Simulation summary

A surface Ti atom (bonded to 5 N, and to C of the adsorbate; 0.1 Å below the adsorbate-free surface's top heavy atom) beside the adsorbed product of the step CCTBA → CO* + C11H10Co2O5* (CCTBA dissociates at its Co-C bond) on clean TiN(100) (coverage 0.86 per nm²) was studied in r2SCAN+rVV10 (remark: the product may have lower forms), where its length of the shortest titanium–nitrogen bond equals 2.11 angstrom, its length of the longest titanium–nitrogen bond equals 2.14 angstrom and its titanium–carbon bond distance to the adsorbate equals 2.18 angstrom.